DFT results

Crystal  System  Method  Remark  Result
unsupported (001) nanosheet comprising 6 cationic layers of m-ZrO2 (P21/c)  2×1 cell, bare, 2 In and 1 V_O per 54 Å² cell with In substituted for Zr, dopants in the outermost cation layer  r2SCAN on r2SCAN+rVV10 geometries  not checked against measurements  solution energy per indium atom from bixbyite In2O3, releasing monoclinic ZrO2 0.151 eV per In; change in vacuum-level discontinuity on dopant incorporation (surface near the dopants minus remote surface) -0.55 eV
unsupported 6-cation-layer slab model of the rutile (P42/mnm) SnO2 (110) surface  2×1 cell, bare, 2 In on Sn sites and 1 O vacancy per 43 Å² cell, dopants in the middle layers  one-shot HSE06 on r2SCAN+rVV10 orbitals and geometries  not checked against measurements  solution energy (taking up bixbyite In2O3 and giving off rutile SnO2) 1.110 eV per In
free-standing wurtzite (P6_3mc) ZnO(0001) slab with 7 cation layers  2×2 cell, with 2 × (OH⁻ added on the positive face and H⁺ added on the negative face), doped with 1 In for Zn and 1 N for O per 36 Å² cell, dopants in the middle layers  r2SCAN+rVV10  not checked against measurements  solution energy (taking up bixbyite In2O3 and NH3 and giving off wurtzite ZnO and H2O) 2.365 eV per In
a free-standing (001) film of 6 cation layers cut from polar orthorhombic (Pca21) Hf0.5Zr0.5O2  polar axis c, Hf and Zr in alternate planes, 1×2 cell, with 2 × (OH⁻ added on the positive face and H⁺ added on the negative face), doped with 2 In for Hf and 1 O vacancy per 53 Å² cell, dopants in the middle layers  LDA on r2SCAN+rVV10 geometries  not checked against measurements; includes a rearrangement of a face  solution energy per indium atom from bixbyite In2O3, releasing monoclinic HfO2 0.262 eV per In